Calculated properties

Ga2Se2Te (I4_1md, No. 109)
functional: DFT (r2SCAN)
heat of formation: -0.6 eV per atom

YbNi2Si2 (I4/mmm, No. 139), (100) surface plane, 7.8 Å thick film
functional: MS1
remark: doubtful: it includes the strain energy of another functional's geometry
specific surface energy: 1.5 J m⁻²

BaSr2CaSb2O (I4mm, No. 107)
functional: MACE-MPA-0 (machine-learned potential)
heat of formation: -1.6 eV per atom

ScIn4N5, (100) film, about 7 Å thick ({310} on the underlying cubic axes), with Y for the outermost In
functional: DFT (LDA)
calculated band-gap energy: 0.5 eV

Ca5Pd2 (P-1, No. 2), tantalum substituting for calcium (Ta(Ca)) (4-fold site), 1 out of 20
functional: DFT (r2SCAN)
average DOS within approximately ±0.4 eV of the Fermi level: 0.697 states/eV per atom

Y5RhAu4 (P4/mmm, No. 123)
functional: hybrid DFT (HSE06)
average DOS within approximately ±0.4 eV of the Fermi level: 0.498 states/eV per atom

Co2Pd3Ni (Cm, No. 8), copper substituting for nickel (Cu(Ni)), 1 out of 6
functional: MACE-MPA-0 (machine-learned potential)
ΔE_sub: -0.1 eV

LaRhSiN (P4/nmm, No. 129), (100) surface plane, 4.0 Å thick film
functional: PBEsol+DMFT
largest screened d-shell local moment in the paramagnetic phase: 0.028 μ_B
largest instantaneous d-shell moment m_inst: 1.111 μ_B
quasiparticle mass enhancement factor m*/mb: 1.031

InMnGaF6 (P312, No. 149), (11-20) surface plane, 5.4 Å thick film
functional: DFT (PBEsol)
largest local magnetic moment (spin contribution): 4.195 μ_B

Mg2Ir5B2As (P4/mbm, No. 127), neutral magnesium-on-iridium antisite defect (Mg(Ir)) (14-fold site), relative to the pure elements, supercell of 40 atoms
functional: DFT (r2SCAN)
formation energy: 0.8 eV

Zr6CoSn2 (P-62m, No. 189), neutral tin vacancy (V(Sn)), 27-atom supercell
functional: DFT (PBEsol)
average DOS within approximately ±0.4 eV of the Fermi level: 1.065 states/eV per atom

Mg8AuAl2 (Immm)
functional: MACE-MPA-0 (machine-learned potential)
heat of formation: -0.1 eV per atom